Calculated properties

Task: estimate the r2SCAN result for ZrOs [#221].
Answer: rigidity modulus 110 GPa and Young modulus 283 GPa